r2SCAN gives CrRh3Pt2 in Cmmm a magnetic moment per atom of 0.00 μB/atom.
r2SCAN gives Zr3Fe2Ir in P4/mmm a magnetic moment per atom of 0.20 μB/atom.
r2SCAN gives Y13In2 in P-1 a magnetic moment per atom of 0.00 μB/atom.
r2SCAN predicts that La3MnIn3Ge2 in P-62m has a magnetic moment per atom of 0.00 μB/atom.
r2SCAN predicts that Sc12AgAl3 in P4/mmm, tetragonal has a magnetic moment per atom of 0.42 μB/atom.
r2SCAN predicts that Sc8C3N in R-3m has a magnetic moment per atom of 0.00 μB/atom.
r2SCAN gives BaPdZn2Ga in P4/mmm, tetragonal a magnetic moment per atom of 0.07 μB/atom.
r2SCAN gives Np(P2S6)2 in I41/a, tetragonal a magnetic moment per atom of 0.18 μB/atom.
r2SCAN gives HfTiSn in P4/nmm, tetragonal a magnetic moment per atom of 0.00 μB/atom.
r2SCAN+rVV10 predicts that Ba6As3Se in P21/c has a magnetic moment per atom of 0.09 μB/atom.
r2SCAN+rVV10 predicts that Y6FeTe2 in P-62m, hexagonal has a magnetic moment per atom of 0.18 μB/atom.
r2SCAN predicts that Cr5SnS8 in Cm, monoclinic has a magnetic moment per atom of 0.00 μB/atom.